First-principles data

Q: What does r2SCAN give for tetragonal LaScGe [No. 129]?
A: The shear modulus is 38.1 GPa, the elastic modulus is 95.3 GPa, the Poisson coefficient is 0.25, the ρ is 5.47 g cm⁻³, the bulk modulus is 63.3 GPa and the universal anisotropy index A^U is 0.01.

Q: What does r2SCAN+U give for triclinic NiSnF₄ [No. 2]?
A: The shear modulus is 31.5 GPa, the elastic modulus is 74.2 GPa, the Poisson coefficient is 0.18, the ρ is 5.24 g cm⁻³, the bulk modulus is 35.9 GPa and the universal anisotropy index A^U is 0.65.

Task: estimate the r2SCAN+rVV10 result for NaCl-type dysprosium monoantimonide.
Answer: shear modulus 42.7 GPa, elastic modulus 106 GPa, Poisson coefficient 0.24, ρ 8.09 g cm⁻³, bulk modulus 67.7 GPa and universal anisotropy index A^U 1.2

Task: estimate the r2SCAN result for Ba3Al2GeSi [Imm2].
Answer: shear modulus 22.9 GPa, elastic modulus 56.8 GPa, Poisson coefficient 0.24, ρ 4.22 g cm⁻³, bulk modulus 36.5 GPa and universal anisotropy index A^U 0.74

Q: What does r2SCAN give for triclinic Sr₃OsO₆ [No. 2]?
A: The shear modulus is 29.5 GPa, the elastic modulus is 81.3 GPa, the Poisson coefficient is 0.38, the ρ is 6.19 g cm⁻³, the bulk modulus is 108 GPa and the universal anisotropy index A^U is 12.

Q: What does r2SCAN give for tetragonal Cr₂AlSi₃ [No. 99]?
A: The shear modulus is 130 GPa, the elastic modulus is 316 GPa, the Poisson coefficient is 0.22, the ρ is 4.92 g cm⁻³, the bulk modulus is 189 GPa and the universal anisotropy index A^U is 2.4.

Task: estimate the r2SCAN+rVV10 result for Fr2TlBiI6 [Fm-3m].
Answer: shear modulus 7.0 GPa, elastic modulus 18.2 GPa, Poisson coefficient 0.31, ρ 5.43 g cm⁻³, bulk modulus 15.7 GPa and universal anisotropy index A^U 4.4

Q: What does r2SCAN give for hexagonal LaCu₂Zn [No. 194]?
A: The shear modulus is 29.5 GPa, the elastic modulus is 78.5 GPa, the Poisson coefficient is 0.33, the ρ is 7.14 g cm⁻³, the bulk modulus is 74.2 GPa and the universal anisotropy index A^U is 0.37.

Task: estimate the r2SCAN result for hexagonal TiCuSn [No. 186].
Answer: shear modulus 56.0 GPa, elastic modulus 142 GPa, Poisson coefficient 0.27, ρ 7.59 g cm⁻³, bulk modulus 93.9 GPa and universal anisotropy index A^U 0.72

Q: What does r2SCAN give for cubic Ba₂BiPtO₆ [No. 225]?
A: The shear modulus is 67.1 GPa, the elastic modulus is 160 GPa, the Poisson coefficient is 0.19, the ρ is 8.57 g cm⁻³, the bulk modulus is 85.8 GPa and the universal anisotropy index A^U is 0.46.

Q: What does r2SCAN give for hexagonal NiGa₂Al₆ [No. 189]?
A: The shear modulus is 59.1 GPa, the elastic modulus is 145 GPa, the Poisson coefficient is 0.23, the ρ is 4.20 g cm⁻³, the bulk modulus is 87.6 GPa and the universal anisotropy index A^U is 0.23.

Task: estimate the r2SCAN result for rhombohedral YAgO₂ [No. 166].
Answer: shear modulus 30.9 GPa, elastic modulus 85.2 GPa, Poisson coefficient 0.38, ρ 5.76 g cm⁻³, bulk modulus 113 GPa and universal anisotropy index A^U 6.0